Formula, Space group, System, Theory, Remark, Result
alpha-quartz SiO2, P3221, "C on O's site, in its lowest form at each charge", HSE06 hybrid DFT, the supercell may bias an open shell's anisotropy; not checked against measurements, "P_min (q = 0), lowest principal value of the elastic dipole tensor P_ij (P > 0 for expansion) -0.4 eV; median of the three elastic dipole tensor eigenvalues for the defect with charge 0 (positive when the crystal tends to expand) 1.3 eV; elastic dipole tensor, max. principal value (q = 0, > 0 for expansion) 6.8 eV"
amorphous Ga2O3, -, "Ga atom (neighbours O at 1.91, 1.91, 1.93 and 2.00 Å; nearest metal Ga at 2.92 Å; 1.89 Å from the defect) with the most spin in its sphere at an O vacancy (charge +1; the missing O was bonded to 3 Ga; nearest metals Ga at 1.7 Å, Ga at 1.9 Å, Ga at 2.4 Å, Ga at 3.3 Å and Ga at 3.6 Å)", LAK on r²SCAN geometries, not checked against measurements; a learned potential made the glass; the isotropic part lacks core polarization; this form is never the stable one in HSE06, isotropic hyperfine coupling a_iso of gallium-69 1100 MHz; gallium-69 principal hyperfine value of least magnitude 1062 MHz; intermediate-magnitude principal value of the ⁶⁹Ga hyperfine tensor 1063 MHz; principal ⁶⁹Ga HFCC (largest in magnitude) 1177 MHz
cyclo[CH2CH2CH2CH2CH2CH2CH2CH2]* → cyclo[CH2CH2CH2CH2CH2CH2CH2CH]* + H* on Ru(0001), -, -, RPBE//rev-vdW-DF2, not checked against measurements, ΔE_rxn (species adsorbed separately) 0.37 eV
"Ta(OEt)5 adsorbed on hydroxylated α-Al2O3(0001), with 15.3 bridging OH per nm²", -, "coverage 0.73 per nm², intact", r²SCAN+rVV10, -, "energy cost of deforming the surface to its adsorbed geometry 0.69 eV; E(adsorbate in adsorbed geometry) − E(relaxed free adsorbate) 1.30 eV; interaction energy (E_int) of the distorted fragments, adsorbate and surface -4.01 eV; E_c^nl contribution to E_ads -0.99 eV"
the reaction Mo((CH3)3CN)2Cl2(g) → Mo(s) + 2 CH3C(CH2)CH3(g) + N2(g) + 2 HCl(g), -, -, RPBE//rev-vdW-DF2, "this method missed its lab check, putting depositions too far uphill", reaction energy (electronic) 2.13 eV; reaction Gibbs energy at 200 °C with all gaseous species at partial pressures of 1 bar -1.14 eV; reaction Gibbs energy at 300 °C with all gaseous species at partial pressures of 1 bar -1.73 eV; reaction Gibbs energy at 400 °C with all gaseous species at partial pressures of 1 bar -2.33 eV
4-layer stack of MoSi2N4 in AbBcBbA BcCaCcB CaAbAaC AbBcBbA stacking, -, "sites lettered from the bottom, anions in capitals", r²SCAN+rVV10, -, a (fixed at the monolayer value) 2.891 Å
Cu2O(100) with 5.6 bridging OH per nm² (a model of copper's native oxide), -, "reaction [C4H9O3P]H* + HfCl4 → [C4H9O3P]HfCl3* + HCl at a full inhibitor layer of butylphosphonic acid (bound by BuPO3H2 + OH* → PC4H10O3* + H2O; 5.6 per nm²), less one molecule per cell,, 1.43 nm² cell", r²SCAN+rVV10, not checked against measurements; a chelated product may be lower; the reference layer relaxed to a lower form, net reaction energy with reactants and products at infinite separation 0.80 eV
lone cobalt adatom on otherwise adsorbate-free β-Mo2N(001), -, -, RPBE, the same calculation in r2SCAN+rVV10 missed its lab check on metal adatoms, ΔE_ads from the free atom (negative = exothermic) -3.185 eV
Pd 2-mer on Si(111) with a complete CH3 termination of one CH3 on every top Si atom, -, "lowest form found, unreacted with the surface", r²SCAN+rVV10, "this method missed its lab check; an atom lies within the surface; a much lower form may have been missed; rests on an intact structure that is metastable against reacting with the surface; a lower structure may have been missed; the heaped form may be barely stable, or a saddle", mean adsorption energy per atom relative to free atoms (positive = exothermic) 1.90 eV
"ZrO2 in the tetragonal P42/nmc structure with Gd replacing 6.25% of the cations, charge-balanced by vacancies on 1.56% of the O sites", -, "clamped to the polar phase's (001) plane at -3% biaxial strain, in its own lowest orientation, one quasi-random Zr30Gd2O63 cell", r2SCAN meta-GGA, the same calculation in r2SCAN+rVV10 missed its lab check, "mean static dielectric constant at fixed strain 37.9; static ε_r normal to the film (constant strain, C_4 axis along the film normal) 20.1; lowest principal low-frequency permittivity at constant strain, electronic plus ionic 20.1; intermediate principal value of the clamped static dielectric tensor 44.9; highest principal static relative permittivity at constant strain 48.7"
amorphous InGaZnO_x (In/Ga/Zn molar ratio 1/2/1), -, "Zn atom (bonded to 4 O; 3.49 Å from the defect) at an O vacancy holding two H (charge 0; as two H on metals; the missing O was bonded to 1 In, 2 Ga and 1 Zn; nearest metals Ga at 1.8 Å, Ga at 2.1 Å, In at 2.1 Å, Zn at 2.6 Å and Zn at 3.6 Å)", r2SCAN meta-GGA, such values missed their lab check; a learned potential made the glass, ⁶⁷Zn C_Q -21.8 MHz; η_Q 0.61
monoclinic InGaZnO4, P2/m, "Zn antisite on the In site, Ga and Zn ordered in rows, charge +1, spin 1, on the In site with 6 O at a mean 2.19 Å, about Cs symmetry, nucleus: O with 2 Zn at 2.06 to 2.09 Å and 2 In at 2.19 to 2.24 Å, with the most spin, mean of 2 alike", PBEsol on HSE06 geometries, -, "¹⁷O A_iso -7.29 MHz; axial component of the ¹⁷O hyperfine tensor, (A∥ − A_iso)/2 -17.8 MHz; electric quadrupole interaction constant eQV_zz/h of O-17 -3.88 MHz; Voronoi spin population of the atom 0.261 electrons"
4H polytype of SiC (P6₃mc) in which tin occupies 1.56% of the silicon sites (7.6×10²⁰ dopants per cm³), -, "periodic array of neutral dopants, site beside 4 C (hexagonal), at the undoped r2SCAN lattice, site symmetry 3m, no spin-orbit coupling", HSE06 on r²SCAN geometries, "not checked against measurements; another form is close in energy, and other methods may prefer it", "CB group velocity divided by that of the pristine host, corrected for supercell folding and taken at the level one electron per impurity atom would reach 1; Bloch spectral weight of the unfolded CB where E_F would lie if each dopant donated one electron 98 %; contribution of tin orbitals to the conduction band at the hypothetical Fermi surface for one electron per dopant 1.6 %; host CB weight on the substitution site before doping (at E_F for one electron per dopant) 1.1 %"
gas-phase dissociative ionization e⁻ + GeMe3(SiCl3) → GeMe3 + SiCl3⁺ + 2 e⁻, -, -, PBE0-D3(BJ)//ωB97X-D3(BJ), not checked against measurements, "E_th (thermochemical, 0 K) 11.23 eV"
gaseous Si(NMe2)2(NEtMe), -, name: bis(dimethylamido)(ethylmethylamido)silicon, r²SCAN-D4//ωB97X-D3(BJ), not checked against measurements, ionisation energy (vertical) 6.05 eV; adiabatic IP 4.96 eV; vertical electron affinity -0.02 eV; adiabatic electron affinity (AEA) 0.90 eV; anion VDE 1.60 eV
lone Ca atom on free-standing graphene with a divacancy edge-decorated by one H per rim atom (4 rim atoms), -, -, rev-vdW-DF2 on r²SCAN+rVV10 geometries, not checked against measurements, out-of-plane migration barrier through the layer from the landing site 1.98 eV; through-plane migration barrier across the sheet from the deepest site 2.04 eV
zinc-blende GaAs, F-43m, "Ga vacancy adjacent to an As vacancy, charge -1, spin 1/2, about Cs symmetry, nucleus: Ga with 4 As at 2.46 Å, 4.03 Å from the atom with the most spin, mean of 2 alike", r²SCAN on HSE06 geometries, this charge is never the stable one; the isotropic part lacks core polarization; in a test radical the isotropic part was over 25% off the all-electron value, "Fermi contact term for ⁶⁹Ga 76.1 MHz; b(⁶⁹Ga) (axial hf term, A∥ = a + 2b) 4.90 MHz"
Si–N scission reaction between F⁻ and a water-solvated silicon nitride cluster (Si(NH2)2F-NHSiH3), -, "4 further explicit waters, etchant at 1 mol/L, an alternative to the lowest path found, associative path", r²SCAN-D4/SMD//B3LYP-D4, this method missed its lab check; ωB97M-V's Si-N barriers are far below those from measured etch rates, Gibbs energy of activation at 25 °C taken as the largest increase from the reactants or any preceding minimum 74.6 kJ/mol
trivalent silicon defect bonded to three oxygen atoms near the interface of SiO2 on the polar faces of 4H-SiC, -, "4.6 Å into the amorphous SiO2 from interface 1, the Si face, (0001), of 4H-SiC against SiO2, total charge 0, reaction: Si-H + HCl → Si-Cl + H2", r²SCAN+rVV10, one path at one site in one model; not checked against measurements, ΔE‡ (forward) 1.53 eV
the gas-phase ion-pair formation e⁻ + GaMe(OMe) → GaMe⁺ + OCH3⁻ + e⁻, -, -, CCSD(T)//ωB97X-D3(BJ), not checked against measurements, "E_th (thermochemical, 0 K) 8.69 eV"
extra S atom at an in-layer interstitial site of free-standing ML 2H-MoS2 at 4% tensile biaxial strain, -, -, HSE06 hybrid DFT, the same atoms are lower as another defect; not checked against measurements, "E_f (q = 0) vs. α-S 4.54 eV; ΔE_f, neutral charge state, Mo-rich conditions 5.93 eV; ΔE_f, neutral charge state, S-rich conditions 4.54 eV"
clean Si0.25Ge0.75(001)-2×1, -, "band of the Si-H stretch of SiH3 bonded to Si (the lower in wavenumber of 2 such; one mode per cell) at the reacting site after the step Si2H6(g) → Si2H5* + H* (at the two atoms of one dimer (bare Si and bare Si)), 2.5 nm² cell", r²SCAN+rVV10, "not checked against measurements; this method's intensities are noisy on Si and Ge, and weak ones by twofold or more; the product may have lower forms", absolute IR intensity A per cell (E-field perpendicular to the surface) 57 km/mol
gaseous IrO⁺, -, cation of: iridium monoxide, ωB97M-V//ωB97X-D3(BJ), -, spin multiplicity of the ground state 5
pristine tungsten (110) substrate, -, "C atom (in C4F3; bonded to F and C, and to 2 W of the surface) of reacted hexafluorobutadiene (split into 3 × F (on W) and C4F3 (on W)), coverage 0.88 per nm²", PBEsol ΔSCF on r²SCAN+rVV10 geometries, not checked against measurements; other products may be lower, C 1s binding energy shift with respect to C bound to 2 F and another C in gaseous C4F6 (adsorbate-free surface's work function added) -5.59 eV